Simulation summary

Formula; Space group; Functional; Result
Y6AuZn2; No. 71; DFT-r2SCAN; "CIE L* 80; a* coordinate in CIELAB color space 0.00; b* (CIELAB color) 5; CIELAB chroma C* 5"
MnRhPtCu; No. 47; DFT-r2SCAN; E_f -0.33 eV atom⁻¹
In5BrCl4; I4/m; r2SCAN+rVV10; E_f -0.87 eV atom⁻¹
Zr8Sn4CN3; No. 164; DFT-r2SCAN; "ε″ (interband, 3 eV) 13; ε″ (interband, 5 eV) 9.0"